Simulation summary

- Mg₂ZnCdPt₂O₈ [Imm2]: DD-RSH-CAM theoretical band gap 3.99 eV
- Y₂Pt₃PdAl₂ [P3m1]: PET-OMAD-S (machine-learned potential) volume 18.3 Å³/atom